DFT results

Q: What does B2GP-PLYP-D3(BJ)//ωB97X-D3(BJ) give for the electron-induced heterolytic cleavage BOBr → BBr⁺ + O⁻ in the gas phase (remark: not checked against measurements)?
A: The thermochemical reaction threshold ΔE(0 K) is 16.49 eV.

Q: What does scalar-relativistic LDA give for an isolated neutral Li–N atom pair (head-on approach along the lowest potential curve found, at the stated c.m. energy) (remark: not checked against measurements)?
A: The r_min at 1 eV is 1.214 Å, the r_min at 3 eV is 1.121 Å, the r_min at 10 eV is 0.876 Å, the r_min at 30 eV is 0.623 Å, the r_min at 100 eV is 0.4178 Å and the r_min at 300 eV is 0.2732 Å.

Task: estimate the r2SCAN+rVV10 result for the reaction Ru(tmm)(CO)3 → Ru(tmm)(CO)2* + CO* (Ru(tmm)(CO)3 = tricarbonyl(trimethylenemethane)ruthenium) at a full inhibitor layer of CF3COOH (bound by CF3COOH → C2O2F3* + ½ H2; 6.1 per nm²), less one molecule per cell, on Cu (111), bare (1.48 nm² supercell) (remark: a surface atom is drawn up, over an unknown barrier; an unconfirmed saddle; the inhibitors move aside, over an unknown barrier).
Answer: d(Ru–C) of the reacting pair at the TS 2.78 Å and d(C–Cu) of the reacting pair at the TS 1.80 Å

Task: estimate the DFT-r2SCAN result for Al-site Pd in AlN (ground-state configuration in each charge state) (remark: not checked against measurements).
Answer: algebraically smallest eigenvalue of Pij, the elastic dipole tensor, in the +1 charge state with EF at the valence-band edge (positive if the crystal expands) 7.3 eV, intermediate principal value of the elastic dipole tensor (positive = expansive) for charge state +1, Fermi level at the VBM 7.3 eV and highest principal component of the elastic dipole tensor, P_max (charge state +1, Fermi level at the valence band maximum, positive for expansion of the host) 7.7 eV

Q: What does HSE06-D3(BJ)//r2SCAN+rVV10 give for the reaction Ru(tmm)(CO)3 → Ru(tmm)(CO)2* + CO (Ru(tmm)(CO)3 = tricarbonyl(trimethylenemethane)ruthenium) at a full inhibitor layer of aniline (bound by aniline + OH* → C6H6N* + H2O; 3.9 per nm²), less one molecule per cell, on amorphous Ta2O5 surface with an OH density of 4.7 nm⁻² (1.27 nm² supercell) (remark: not checked against measurements; one patch of a glass that a learned potential made; the slab has a lower form)?
A: The energy of the transition state with respect to the separated reactants is 1.40 eV, the barrier height measured from the adsorbed state is 2.05 eV, the ΔE‡ shift of the TS level by the inhibitor (inhibited − uninhibited, best site on each) is 0.76 eV, the reaction energy to the adsorbed products, relative to the separated reactants is 0.98 eV and the reaction energy from the separated reactants to the separated products is 1.13 eV.

Task: estimate the HSE06 (partly with r2SCAN force constants) + T-matrix and Boltzmann transport result for As-site O in AlAs (charge state -1, off-center O, free-carrier scattering neglected, defect concentration 1×10²⁰ cm⁻³) (remark: the same calculation in r2SCAN missed its lab check on dopants that give free carriers; the defect's scattering is probably a little low).
Answer: mean defect-induced phonon scattering rate at 0.5 THz 0.077 ns⁻¹, mean defect-induced phonon scattering rate at 1 THz 1.4 ns⁻¹, mean defect-induced phonon scattering rate at 1.5 THz 8.6 ns⁻¹, mean defect-induced phonon scattering rate at 2 THz 34 ns⁻¹, mean defect-induced phonon scattering rate at 3 THz 76 ns⁻¹ and mean defect-induced phonon scattering rate at 4 THz 110 ns⁻¹

Q: What does PBEsol + Landauer transport give for interstitial O at the asymmetric 48.9° grain boundary (1 -4 0)/(-10 -2 7) (Σ51) in bcc Mo (site ranked 23 of 121 from the most stable by a learned potential, 0.81 solute atoms per nm²) (remark: the same calculation in r2SCAN missed its lab check on pure metals' clean boundaries)?
A: The solute-induced increase in specific grain boundary resistance is 0.018 fΩ m², the areal resistance is 0.999 fΩ m², the mean electron reflectance with the (1 -4 0) grain as the incident side is 56.7 %, the mean electron reflectance with the (-10 -2 7) grain as the incident side is 54.5 % and the Landauer–Büttiker conductance per unit area is 0.5563 ×10¹⁵ S/m².

Task: estimate the rev-vdW-DF2 result for the reaction Al(N(CH3)2)2Br* → Al(N(CH3)2)Br* + N(CH3)2* on Al/Sc-terminated Al3Sc(111) (remark: this method puts whole depositions too far uphill).
Answer: energy of reaction with all species adsorbed separately 0.14 eV